* TiNb10VB24 (space group P-3m1): r2SCAN largest atomic moment 0.84 μB, magnetisation 0.00 T, size of the spin polarisation at Fermi level 0.00 %, lead of parallel spins over the best other order -17 meV per magnetic atom
* Pb7LaGdTh7Cl48 (space group P3): r2SCAN+rVV10 (remark: the magnetic order is undecided) largest atomic moment 6.95 μB, magnetisation 0.04 T, lead of parallel spins over the best other order 0.0 meV per magnetic atom
* CuCrO<sub>4</sub> (space group Cmcm, orthorhombic): r2SCAN+U largest atomic moment 0.68 μB, magnetisation 0.00 T, lead of parallel spins over the best other order -6 meV per magnetic atom
* Sr2Fe2O5 (space group Ima2): r2SCAN largest atomic moment 3.76 μB, magnetisation 0.00 T, lead of parallel spins over the best other order -300 meV per magnetic atom [experimental value: Sr2Fe2O5 (Pnma): ordered moment = 4.5 μB (for Fe, 77 K)]
* Mn2FeRh3PdIn (space group Pmn21): r2SCAN largest atomic moment 3.99 μB, magnetisation 1.35 T, size of the spin polarisation at Fermi level 4 %, lead of parallel spins over the best other order 40 meV per magnetic atom
* CrRu<sub>3</sub> (space group P6<sub>3</sub>/mmc, hexagonal): r2SCAN largest atomic moment 2.39 μB, magnetisation 0.17 T, size of the spin polarisation at Fermi level 3 %, lead of parallel spins over the best other order 66 meV per magnetic atom
* Nd<sub>6</sub>IrTe<sub>5</sub> (space group C2/m, monoclinic): r2SCAN+rVV10 (remark: 4f moments left out; the magnetic order is undecided) largest atomic moment 0.05 μB, magnetisation 0.03 T, size of the spin polarisation at Fermi level 66 %, lead of parallel spins over the best other order 2 meV per magnetic atom
* CoNi<sub>4</sub> (space group I4/m, tetragonal): r2SCAN largest atomic moment 2.01 μB, magnetisation 1.05 T, size of the spin polarisation at Fermi level 77 %, lead of parallel spins over the best other order 82 meV per magnetic atom [experimental value: Ni0.8Co0.2 (alloy, fcc, Fm-3m): saturation magnetisation = 0.91 T]
* NaV4S8 (space group Cm): r2SCAN (remark: the magnetic order is undecided) largest atomic moment 1.33 μB, magnetisation 0.22 T, size of the spin polarisation at Fermi level 100 %
* FeAl<sub>12</sub>Mo<sub>11</sub>O<sub>36</sub> (space group Cm, monoclinic): r2SCAN+U (remark: the magnetic order is undecided) largest atomic moment 3.94 μB, magnetisation 0.00 T, lead of parallel spins over the best other order -67 meV per magnetic atom
* V<sub>2</sub>SiO<sub>4</sub> (space group Fd-3m, cubic): r2SCAN largest atomic moment 2.05 μB, magnetisation 0.00 T, lead of parallel spins over the best other order -448 meV per magnetic atom
* NaBiNiWO<sub>6</sub> (space group P2<sub>1</sub>, monoclinic): r2SCANh largest atomic moment 1.70 μB, magnetisation 0.00 T, lead of parallel spins over the best other order -5 meV per magnetic atom